Computed values

Compound & System & Method & Remark & Initial-state O 1s binding energy relative to the average for oxygen in the defect-free film [eV] & Initial-state O 1s core-level binding energy shift relative to the same atom in the defect-free structure [eV] \\
\hline
low-density non-crystalline InGaZnO4 (mass density 5.24 g/cm³) & O atom (bonded to 2 Ga and 1 Zn; 2.99 Å from the defect) at an O vacancy (charge 0; the missing O was bonded to 2 In and 1 Zn; nearest metals In at 1.6 Å, In at 1.7 Å, Zn at 2.2 Å, Ga at 3.2 Å and Zn at 3.3 Å) & DFT-r2SCAN & not checked against measurements; a learned potential made the glass; with the core hole its sign may differ & -0.02 & 0.24 \\